Simulation summary

the niobium telluride Nb5Te4 (No. 87) (-1% biaxial strain in the (001) plane) was studied in SOGGA11, where its electronic density of states near the Fermi level (within about 0.2 eV) equals 0.649 states/eV per atom.
intermetallic Nb2IrCo (No. 166) was studied in MACE-MPA-0 (machine-learned potential), where its mean atomic volume equals 15.8 A^3/atom.